First-principles data

Al on Si's site in BaSi2O5 (C2/c) (site 8f at 0.24 0.38 0.18) was studied in r2SCAN with HSE06 band edges, where its number of unpaired electrons in the 0 charge state equals 1 and its number of unpaired electrons in the -1 charge state equals 0.00.

An O-site vacancy (V_O) in Sr6SnO8 (#225) (Wyckoff 24e, x = 0.21, y = 0, z = 0) was studied in r2SCAN with HSE06 band edges (remark: further charges may be stable), where its number of unpaired electrons in the +2 charge state equals 0.00, its number of unpaired electrons in the +1 charge state equals 1 and its number of unpaired electrons in the 0 charge state equals 0.00.